crystal, case, functional, remark, Ru–Pt(ads) bond length [angstrom]
clean RuAl(110) slab, "surface Ru atom (bonded to H, 6 Al and 4 Ru, and to C and Pt of the adsorbate; 0.2 Å above the adsorbate-free surface's top heavy atom) beside intact adsorbed Pt(MeCp)Me3, areal coverage of 1.00 per square nanometer", r2SCAN+rVV10, "partly dissociated, with a bond stretched by over 18%; at best metastable, as a reacted form is lower", 2.79